Computed values

With r²SCAN+rVV10, we obtain for the reaction Si-O + HBr → Si-Br + H-O of one molecule with one Si-O bond in Si2N2O with an amorphous structure (at one 1.63 Å bond picked for a low transition state and for a low product, with the attacked Si bonded to 3 O and 1 N, and the leaving O to 2 Si at an angle of 120° to the bond, at the transition state) (remark: a learned potential made the glass; the attacked bond doesn't fully break) a net Bader charge of the silicon atom under attack of 3.18 e, a Bader effective charge of the departing O atom of -1.57 e, a Bader charge on the Br atom of the molecule of -0.59 e and a Bader charge of the transferred hydrogen of 0.57 e.

With harmonic transition-state theory on optB88-vdW//rev-vdW-DF2, we obtain for the surface reaction CH3C(CH2)CH2_ads → CH3C(CH)CH2_ads + H_ads on single-crystal Mo(321) (remark: the same calculation in rev-vdW-DF2 missed its lab check on barriers) a log10 of the forward rate constant in s⁻¹ at 200 °C of 4.0, a log10 of the forward rate constant in s⁻¹ at 300 °C of 5.6, a log10 of the forward rate constant in s⁻¹ at 400 °C of 6.7 and a common logarithm of the rate constant of the back reaction in s⁻¹ per site, at 300 °C and unit coverages of 2.6.

Calculations on complex of one Pd atom on an Si site and one Si vacancy in palladium silicide (P-62m) with PBEsol + transition-state theory with r²SCAN vibrations (remark: the same calculation in r2SCAN missed its lab check on diffusion in compounds; the vibrations may not be converged with the k-points; a lower path may exist; may not be converged with the cell's size; the crystal distorts easily, so it may depend on the cell; may be far off, as the crystal is nearly unstable; an unusually small prefactor, for which the harmonic approximation is untested) yield a log10 D_defect (cm²/s) at 300 °C, in-plane (⊥ c) of -21.8.

With r²SCAN+rVV10, we obtain for MeSH adsorbed on bare cubic TaN(100), distorted (coverage 0.65 per nm², intact) (remark: the thin slab distorts; the surface is metastable, as it has a lower form) a shortest S-Ta bond length between adsorbate and surface of 2.62 Å, a largest Δd(S-H) on adsorption of 0.014 Å, a largest Δd(C-H) on adsorption of 0.003 Å and a largest Δd(S-C) on adsorption of 0.002 Å.